First-principles data

[DFT (PBEsol)] CuAuTe2 [P3m1]: wavenumber of the lowest-lying optical phonon at the Brillouin zone centre (negative if imaginary) = 37.59 cm^-1, phonon contribution to the basal-plane electrical resistivity at room temperature = 40.76 μΩ-cm, 300 K lattice-scattering resistivity along c = 53.73 μΩ-cm, electron-phonon coupling parameter = 0.867, electron mean free path λ (300 K) = 3.124 nm
[r2SCAN+D3(BJ)] YFCl2 [P6_3/mmc, #194]: wavenumber of the lowest-lying optical phonon at the Brillouin zone centre (negative if imaginary) = 23.00 cm^-1
[DFT (PBEsol)] Ni2AgCuIn2 [P3m1], -2% biaxial strain in the (11-20) plane: wavenumber of the lowest-lying optical phonon at the Brillouin zone centre (negative if imaginary) = 71.36 cm^-1
[rVV10] MoVS2Se2 [P3m1, #156], under 4 GPa pressure: wavenumber of the lowest-lying optical phonon at the Brillouin zone centre (negative if imaginary) = 36.37 cm^-1